Computed values

With r2SCAN, we obtain for SrGeO3 (Pm-3m) a ΔE_f of -2.44 eV atom⁻¹.